Calculated properties

Ni1 Si3 Zr2 (space group Fmmm) by PBEsol+DMFT -> highest long-lived on-site d-electron moment in the paramagnetic (PM) phase 0.000 μB, largest instantaneous d-shell magnetic moment 0.942 μB, mass enhancement m*/m 1.033
S6 Ti1 V1 Zr1 (space group Cm) by PBEsol+DMFT -> highest long-lived on-site d-electron moment in the paramagnetic (PM) phase 0.950 μB, largest instantaneous d-shell magnetic moment 1.885 μB, mass enhancement m*/m 1.798
Cu2GaFeO4 (space group P-6m2), +1.5% shear strain between [1-100] and [0001] by PBEsol+DMFT -> highest long-lived on-site d-electron moment in the paramagnetic (PM) phase 4.732 μB, largest instantaneous d-shell magnetic moment 4.757 μB
Ge1 Ni1 Pt5 Si2 (space group I-4m2) by PBEsol+DMFT -> highest long-lived on-site d-electron moment in the paramagnetic (PM) phase 0.058 μB, largest instantaneous d-shell magnetic moment 0.974 μB, mass enhancement m*/m 1.077
PdNiCu3 (space group C2/c) by PBEsol+DMFT -> highest long-lived on-site d-electron moment in the paramagnetic (PM) phase 0.364 μB, largest instantaneous d-shell magnetic moment 0.994 μB, mass enhancement m*/m 1.791
VCu2Ge (space group I4/mmm) by PBEsol+DMFT -> highest long-lived on-site d-electron moment in the paramagnetic (PM) phase 1.077 μB, largest instantaneous d-shell magnetic moment 2.184 μB, mass enhancement m*/m 1.917
TaNbCo6 (space group Pmm2) by PBEsol+DMFT -> highest long-lived on-site d-electron moment in the paramagnetic (PM) phase 0.467 μB, largest instantaneous d-shell magnetic moment 1.743 μB, mass enhancement m*/m 1.700
Rh1 Zr8 (space group I4/mmm) by PBEsol+DMFT -> highest long-lived on-site d-electron moment in the paramagnetic (PM) phase 0.037 μB, largest instantaneous d-shell magnetic moment 1.235 μB, mass enhancement m*/m 1.005
Mn7Pd9 (space group I4/mmm) by PBEsol+DMFT (remark: not the ground state) -> highest long-lived on-site d-electron moment in the paramagnetic (PM) phase 4.075 μB, largest instantaneous d-shell magnetic moment 4.149 μB
Fe2 S6 Y1 (space group P-31m) by PBEsol+DMFT -> highest long-lived on-site d-electron moment in the paramagnetic (PM) phase 0.356 μB, largest instantaneous d-shell magnetic moment 1.677 μB, mass enhancement m*/m 1.380
Ga2 Ge1 Mn5 (space group I-4m2), (001) in-plane biaxial strain of -2% by PBEsol+DMFT (remark: not the ground state) -> highest long-lived on-site d-electron moment in the paramagnetic (PM) phase 2.098 μB, largest instantaneous d-shell magnetic moment 2.716 μB
Ag1 Fe1 O4 (space group I-4), (100) in-plane biaxial strain of +1.6% by PBEsol+DMFT -> highest long-lived on-site d-electron moment in the paramagnetic (PM) phase 0.867 μB, largest instantaneous d-shell magnetic moment 1.887 μB